First-principles data

tantalum disulfide contact on zinc oxide (0001); r2SCAN with HSE06 band edges (remark: this method failed its lab check); electron injection barrier -0.42 eV; hole injection barrier 2.92 eV
a-SiO2/mostly crystalline HfO2 interface with a 75/25 Ca/Sc mixed-oxide layer; r2SCAN with HSE06's opening (remark: a learned potential made the glass); theoretical slab E_g 4.880 eV
B in place of Ge or Si at the interface of C49-TiSi2(010) on Si0.5Ge0.5(001), 1.62×10¹⁴ per cm²; hybrid DFT (HSE06) (remark: another sort of site lies lower; the reference site may not be converged; an idealized interface; the same calculation in r2SCAN failed its lab check); dopant energy at the interface relative to that in bulk Si0.5Ge0.5 -0.47 eV; impurity segregation energy at the interface with respect to the C49-TiSi2 bulk 0.36 eV; ΔE_part = E_bulk(C49-TiSi2) − E_bulk(Si0.5Ge0.5) -0.83 eV
β-Al1.5In0.25Ga0.25O3/β-Al1.25In0.25Ga0.5O3 heterojunction, strained to β-Ga2O3 (010); a dielectric-dependent hybrid with spin–orbit coupling (remark: this method failed a lab check: barrier for holes); valence band offset ΔE_v (positive if lower in β-Al1.25In0.25Ga0.5O3) -0.047 eV
CrSi2-type niobium digermanide (10-10)/cubic indium phosphide (110) interface; r2SCAN+rVV10 with HSE06 band edges (remark: this method failed a lab check: a barrier's change between two metals on one substrate); electron injection barrier 0.41 eV; hole injection barrier 0.97 eV
zircon-type hafnium silicate (101) on top of rutile-type iridium oxide (100); r2SCAN+rVV10 (remark: this method missed its lab check); bulk static ε_r of the film material along the surface normal 11.4; surface-normal component of the film material's bulk electronic dielectric tensor 3.77
MoTeSe/Mo0.25W0.75Se2 vdW heterojunction; HSE06 with r2SCAN's spin-orbit shift; theoretical band gap E_g of Mo0.25W0.75Se2 1.741 eV; theoretical band gap E_g of MoTeSe 1.592 eV
trigonal hafnium disulfide (0001) on top of silicon carbide (111)B [F-43m]; r2SCAN+rVV10; work of separation W_sep 0.77 J/m2; shortest interatomic distance across the interface 2.21 angstrom; interface dipole (ID) 0.21 eV
titanium aluminide contact on zinc telluride (110); DFT (r2SCAN); interfacial energy σ 0.85 J/m2
orthorhombic potassium sulfate (001) on top of tetragonal Zr3GeO8(101); r2SCAN+rVV10; work of separation W_sep 0.92 J/m2; shortest interatomic distance across the interface 2.22 angstrom; interface dipole (ID) -1.76 eV
orthorhombic V2B3(010) on top of cubic RuGe(100); r2SCAN+rVV10 (remark: this method failed a lab check: work of separation); work of separation W_sep 4.25 J/m2
I-42d CdGeAs2(110) on Cmc21 BaMgF4(010); r2SCAN+rVV10 with HSE06 band edges; valence band offset ΔE_v (positive if lower in BaMgF4) 5.51 eV; conduction band offset ΔE_c (positive if lower in BaMgF4) -3.50 eV